According to transition-state theory on rev-vdW-DF2//r²SCAN+rVV10, the reaction O-H* + HfCpCl3 → O-HfCl3* + CpH (HfCpCl3 = trichloro(cyclopentadienyl)hafnium) on methylated amorphous SiO₂ with 2.8 × 10¹⁴ Si-CH₃/cm² and 1.4 × 10¹⁴ OH/cm² (SiOCH model) (A = 1.45 nm², P = 10 Pa) (remark: this method missed its lab check on sticking probabilities; one patch of a glass that a learned potential made; the slab may have a lower form; with estimated vibrations) has a log10 of the net rate per site in s⁻¹, ignoring competing reactions (150 °C) of -6.8, a log10 of the net rate per site in s⁻¹, ignoring competing reactions (250 °C) of -5.9, a log10 of the net rate per site in s⁻¹, ignoring competing reactions (350 °C) of -5.3 and a log10 of the net rate per site in s⁻¹, ignoring competing reactions (450 °C) of -4.8.
At the r²SCAN + T-matrix and Boltzmann transport level, Sc replacing Hf in monoclinic HfO₂ (direction-averaged, q = -1, n_def = 1e20 cm⁻³, carrier-phonon scattering not included) (remark: this method missed its lab check on dopants that give free carriers; the defect's scattering is probably a little low; the host's anharmonic force constants fit less well than usual) shows a lattice thermal conductivity at 300 K (with only the defect's force-constant change) of 12.6 W/(m K).
According to PBE0-D3(BJ)//ωB97X-D3(BJ), gaseous AlCl2(NSi2H6) (name: dichloro(disilylamido)aluminium) has a vertical ionization energy of 9.85 eV.
At the ωB97M-V/SMD//B3LYP-D4 with no outer waters level, aqueous-phase [GeCl₅(H₂O)]− (octahedral, S = 0) shows a lowest Wiberg bond order from Ge to Cl of 0.65, a highest Wiberg bond order from Ge to Cl of 0.71 and a Wiberg bond order from Ge to water of 0.28.
At the r²SCAN ΔSCF level, a Zn atom (with a share of the trapped electrons; neighbours O at 1.98, 1.99 and 2.05 Å; nearest metal Ga at 2.51 Å; 1.45 Å from the defect) at an O vacancy (charge 0; the missing O was bonded to 2 Ga and 1 Zn; nearest metals Ga at 1.4 Å, Zn at 1.4 Å, Ga at 2.1 Å, Zn at 3.5 Å and Zn at 3.6 Å) in a-InGaZnO₄ obtained at a quenching rate of 3 K ps⁻¹ (remark: not checked against measurements; a learned potential made the glass) shows a core-level Zn 2p binding-energy shift (relative to its element's mean in the defect-free film) of -0.43 eV.
According to ωB97M-V//ωB97X-D3(BJ), gaseous Ru(CO)(NH3)⁻ (anion of: ammine(carbonyl)ruthenium) has a ground-state spin multiplicity of 2.
At the rev-vdW-DF2//r²SCAN+rVV10 level, the reaction [C4H10O3P]H* + HfI4 → [C4H10O3P]HfI3* + HI at a full inhibitor layer of butylphosphonic acid (bound by BuPO3H2 → PC4H10O3* + ½ H2; 5.7 per nm²) on pristine Ru(0001) (1.57 nm² supercell) (remark: not checked against measurements; from a constrained structure, not a true saddle; the reference layer relaxed to a lower form) shows a transition-state energy (relative to the separated reactants) of 3.62 eV and an activation barrier (from the adsorbed state) of 4.12 eV.
According to RPBE, a 3-atom W cluster on θ-TaN(0001) terminated by one monolayer of NH in the next N positions (not reacted with the substrate) (remark: the same calculation in r2SCAN+rVV10 missed its lab check; rests on an intact structure that is metastable against reacting with the surface; an idealized termination) has an energy of the heaped or upright form less the flat-lying form of -3.05 eV.
According to PBE0-D3(BJ)//ωB97X-D3(BJ), the gas-phase dissociative electron attachment e⁻ + SnMeBr2 → SnBr2 + CH3⁻ (remark: not checked against measurements) has a thermochemical threshold energy at 0 K of 1.11 eV.
According to HSE06-D3(BJ)//r²SCAN+rVV10 with a CCSD(T) cluster correction, the etch step (*Ge)SiCl3 + Cl(g) → *Ge• + SiCl4(g) (Cl• breaking the last Si-Ge back bond, from the Si side; once the site has reacted with 2 Cl2; Ge in place of two of the site's Si neighbours) on Si(100)-(2×1), with one Cl on each dimer atom (1.18 nm² cell) (remark: this method missed its lab check on barriers; includes the strain of a crowded layer; semilocal DFT tends to lower or remove radicals' barriers; without the halogen atom's spin-orbit coupling) has a transition-state energy (relative to the separated reactants) of 0.46 eV.
According to r2SCAN, β-Ga2O3 (C2/m) with S on 5.56% of the O sites (3.2×10²¹ cm⁻³) (periodic array of neutral dopants, site beside 3 Ga (1 of them tetrahedral), at the undoped r2SCAN lattice, no spin-orbit coupling) (remark: not checked against measurements) has a number of free carriers per dopant in the host's bands of 0.00.
According to rev-vdW-DF2//r²SCAN+rVV10, (3-aminopropyl)triethoxysilane adsorbed on β-Si3N4(0001) with 6.0 NH2 and 6.0 NH per nm² (molecularly adsorbed at 0.67 per nm²) (remark: not checked against measurements) has an adsorption energy (negative if bound) of -0.84 eV.